{"formula": "gas-phase ion-pair formation e⁻ + GeMe2(NH2)2 → GeMe(NH2)2⁺ + CH3⁻ + e⁻", "xc": "CCSD(T)//ωB97X-D3(BJ)", "remark": "not checked against measurements", "thermochemical threshold energy at 0 K [eV]": 9.20}
{"formula": "monoclinic ZrO2(010) slab contacted on both sides by TiN(001), with a surplus of 5.5 O atoms nm⁻²", "case": "interstitial H (2.0 Å into the monoclinic ZrO2(010) from the electrode's outer plane; nearest its centre are H at 0.0 Å, O at 1.0 Å and O at 2.1 Å) in a stack", "xc": "PBEsol on r2SCAN geometries", "remark": "atoms' shifts narrowly missed their lab check; one small model of the interface", "initial-state O 1s binding-energy shift caused by the defect (mean over 2 atoms 3.5 Å from the defect's centre) [eV]": 0.04}
{"formula": "AbC AcB-stacked antiparallel bilayer PtS2", "case": "compressive normal stress of 2 GPa across the layers, letters run bottom to top, capital letters denote anions", "xc": "DFT-LDA", "remark": "not checked against measurements", "interlayer spacing between the facing atomic planes [Å]": 2.456, "electrostatic potential step (vacuum above minus below) [mV]": 167.0, "interlayer shear mode of rigid layers [cm-1]": 27.7, "interlayer breathing mode of rigid layers [cm-1]": 45.4, "mean electrostatic potential at the upper layer's atoms minus the lower's [mV]": 154.7}
{"formula": "hydrogen-terminated silicon (100) (2×1, one hydrogen per dimer atom) compared to amorphous SiO2 with 4.1 OH groups per square nanometer", "case": "initial uptake of Si2Cl6 after the inhibitor (dimethylamino)trimethylsilane (100 Pa; a full layer wherever it stays), precursor pressure of 10 Pa", "xc": "transition-state theory on rev-vdW-DF2//r2SCAN+rVV10 (no better than guessing on published processes)", "remark": "this method missed its lab check on sticking probabilities; first steps on ideal surfaces, not a film's selectivity; one patch of a glass that a learned potential made; the limits are for a further step that takes 1 s or no time; the slab has a lower form; this approach missed its lab check on selectivity", "lower limit of log10 of the uptake rate on H-terminated Si over that on SiO2 (250 °C)": 5.5, "upper limit of log10 of the uptake rate on H-terminated Si over that on SiO2 (250 °C)": 8.7}